Calculated properties

Compound & Functional & Log10 of the internal quantum efficiency at 10 A/cm² [%] \\
\hline
30-nm-thick Ca-doped Ga$_{19}$In$_{17}$N$_{36}$ & drift-diffusion with HSE06 capture coefficients and radiative matrix elements & 1.90 \\
mercury–oxygen complex in 4 nm thick Ga$_{28}$In$_{8}$N$_{36}$ & VASP (HSE06 on PBE+U geometries) & 1.90 \\
6-nm-thick Ba-doped Al$_{6}$Ga$_{16}$In$_{14}$N$_{36}$ & drift-diffusion with HSE06 capture coefficients and radiative matrix elements & -0.267 \\
4-nm-thick Sr-doped Ga$_{22}$In$_{14}$N$_{36}$ & drift-diffusion with HSE06 capture coefficients and radiative matrix elements & 1.81 \\
10-nm-thick Ca-doped Ga$_{28}$In$_{8}$N$_{36}$ & drift-diffusion with HSE06 capture coefficients and radiative matrix elements & 1.93 \\